When Sr2Mn2O5 [Pbam] (double counting: following, kelvin: 600) is calculated with PBEsol+DMFT at 600 K, the magnetic-ion contribution to the states at the poorer edge of that gap is 59 %.
We ran PBEsol+DMFT at 600 K on CrNbVO6 [Cmmm] (double counting: following, kelvin: 600) and found that its magnetic-ion contribution to the states at the poorer edge of that gap is 76 %.
When La2YMn3O9 [Pnma] (double counting: following, kelvin: 600) is calculated with PBEsol+DMFT at 600 K, the magnetic-ion contribution to the states at the poorer edge of that gap is 64 %.
When ilmenite-type manganese metagermanate [R-3] is calculated with PBEsol+DMFT at 600 K, the magnetic-ion contribution to the states at the poorer edge of that gap is 0.0 %.
When orthorhombic calcium manganate (double counting: following, kelvin: 600) is calculated with PBEsol+DMFT at 600 K, the magnetic-ion contribution to the states at the poorer edge of that gap is 59 %.
When Mn2O3 (dimanganese trioxide) [C2/c] (double counting: following, kelvin: 600) is calculated with PBEsol+DMFT at 600 K, the magnetic-ion contribution to the states at the poorer edge of that gap is 64 %.
When ramsdellite manganese dioxide (double counting: following, kelvin: 600) is calculated with PBEsol+DMFT at 600 K, the magnetic-ion contribution to the states at the poorer edge of that gap is 58 %.
When RbKMnCl5 [Pmmm] (double counting: following, kelvin: 600) is calculated with PBEsol+DMFT at 600 K, the magnetic-ion contribution to the states at the poorer edge of that gap is 45 %.
We ran PBEsol+DMFT at 600 K on MnNbI6 [P312] (double counting: following, kelvin: 600) and found that its magnetic-ion contribution to the states at the poorer edge of that gap is 0.0 %.
We ran PBEsol+DMFT at 600 K on Rb2CrBr4 [P4/mmm] and found that its magnetic-ion contribution to the states at the poorer edge of that gap is 64 %.
We ran PBEsol+DMFT at 600 K on Sr2MnGe2O7 [P-421m] and found that its magnetic-ion contribution to the states at the poorer edge of that gap is 2 %.
When HgCr2Se4 (mercury chromium selenide) [P63mc] (double counting: following, kelvin: 600) is calculated with PBEsol+DMFT at 600 K, the magnetic-ion contribution to the states at the poorer edge of that gap is 34 %.
When Sr4Fe3ZrO12 [P4/mbm] is calculated with PBEsol+DMFT at 600 K, the magnetic-ion contribution to the states at the poorer edge of that gap is 0.0 %.
We ran PBEsol+DMFT at 600 K on Li2CoCrO4 [Imma] and found that its magnetic-ion contribution to the states at the poorer edge of that gap is 7 %.
We ran PBEsol+DMFT at 600 K on spinel mercury chromite and found that its magnetic-ion contribution to the states at the poorer edge of that gap is 0.0 %.
When KLi2FeO3 [Cmcm] is calculated with PBEsol+DMFT at 600 K, the magnetic-ion contribution to the states at the poorer edge of that gap is 41 %.
We ran PBEsol+DMFT at 600 K on Fe3O4 (ferrosoferric oxide) [Imma] (double counting: following, kelvin: 600) and found that its magnetic-ion contribution to the states at the poorer edge of that gap is 62 %.
When CaFeO3 (calcium ferrate(IV)) [R-3c] (double counting: following, kelvin: 600) is calculated with PBEsol+DMFT at 600 K, the magnetic-ion contribution to the states at the poorer edge of that gap is 0.0 %.
We ran PBEsol+DMFT at 600 K on ZnMnO3 [R-3] (double counting: following, kelvin: 600) and found that its magnetic-ion contribution to the states at the poorer edge of that gap is 52 %.
We ran PBEsol+DMFT at 600 K on Rb2LiMoCl6 [P-6m2] (double counting: following, kelvin: 600) and found that its magnetic-ion contribution to the states at the poorer edge of that gap is 75 %.
We ran PBEsol+DMFT at 600 K on LiNiO2 (lithium nickelate) [Pmmn] (double counting: following, kelvin: 600) and found that its magnetic-ion contribution to the states at the poorer edge of that gap is 0.0 %.
When 1T-ferrous iodide (double counting: following, kelvin: 600) is calculated with PBEsol+DMFT at 600 K, the magnetic-ion contribution to the states at the poorer edge of that gap is 86 %.
We ran PBEsol+DMFT at 600 K on BaDy2NiO5 [Immm] (remark: 4f levels left out) and found that its magnetic-ion contribution to the states at the poorer edge of that gap is 0.0 %.
We ran PBEsol+DMFT at 600 K on Fe2Cr2O5F3 [Amm2] (double counting: following, kelvin: 600) and found that its magnetic-ion contribution to the states at the poorer edge of that gap is 0.0 %.